Computed values

| formula | space group | case | method | remark | result |
|---|---|---|---|---|---|
| Ti<sub>4</sub>NiAg<sub>2</sub> | I4/mmm, tetragonal | - | r2SCAN | the magnetic order is undecided | net magnetic moment 0.00 μB per atom |
| Cu<sub>6</sub>Si(10-10) | R-3m, rhombohedral | - | r2SCAN | - | work function 4.66 eV |
| MgNi<sub>3</sub>B<sub>2</sub> | P6<sub>2</sub>22, hexagonal | H<sub>i</sub> center | r2SCAN | - | binding energy of one added H atom -0.69 eV; volume that one added H atom takes up 2.7 Å³; change of the cell's net moment with one H atom added 0.00 μB |
| GeV<sub>2</sub>O<sub>7</sub> | C2/m, monoclinic | - | HSE06 | - | calculated band gap 1.49 eV |
| Pb26CrSe27 | I4/mmm | - | HSEsol | - | volume 27.5 Å³ per atom |
| calcium phosphide | C2/m, monoclinic | Na<sub>Ca</sub> center | the study of a defect (r2SCAN, along one configuration coordinate) | - | room-temperature width of the acceptor's emission band 0.37 eV; defect's Huang-Rhys factor 15.9 |
| CuTaW<sub>3</sub>Se<sub>2</sub>S<sub>6</sub> | P6<sub>3</sub>mc, hexagonal | - | r2SCAN+rVV10 | - | net magnetic moment 0.00 μB per atom |
| Y7BeIr16O48 | P31m | - | r2SCAN | - | volume 12.4 Å³ per atom |
| Co<sub>4</sub>Pt<sub>20</sub>BP<sub>3</sub>(100) | P4/mmm, tetragonal | slab: large | r2SCAN | - | adsorption energy of H2O by r2SCAN -0.58 eV; adsorption energy of NH3 by r2SCAN -1.05 eV; adsorption energy of H2O less that of NH3 by r2SCAN 0.47 eV |
| KCu<sub>3</sub>O<sub>4</sub>(001) | P4/mmm, tetragonal | - | r2SCAN+U | may be polar | surface energy 0.49 J/m² |
| KCuHgHfO<sub>4</sub> | P2/m, monoclinic | Ni<sub>Cu</sub> center | r2SCAN, against HSE06's band edges | - | defect's donor level, below the conduction-band bottom 1.92 eV; defect's acceptor level, above the valence-band top 2.05 eV; defect's deepest level, from the nearer band edge 1.00 eV; peak energy of the acceptor's emission 1.53 eV; defect's classical barrier to capture 1.49 eV |
| NdBiO<sub>3</sub> | P4/nmm, tetragonal | - | r2SCAN+U | - | volume 17.0 Å³ per atom |
| CuGe<sub>10</sub>MoTe<sub>8</sub>Se<sub>4</sub> | P3m1, trigonal | - | HSE06 | - | calculated band gap 0.59 eV |
| Li<sub>2</sub>HgAl<sub>2</sub>S<sub>5</sub>(401) | C222<sub>1</sub>, orthorhombic | - | r2SCAN | - | surface energy 0.57 J/m² |
| indium(I) tetrafluoroborate | Pnma, orthorhombic | - | r2SCAN+rVV10 | - | hole self-trapping energy 1.84 eV; depth of the self-trapped hole's level 3.89 eV; hole hopping barrier 0.69 eV |
| monoclinic lanthanum tantalate(100) | - | - | r2SCAN | - | surface energy 0.85 J/m² |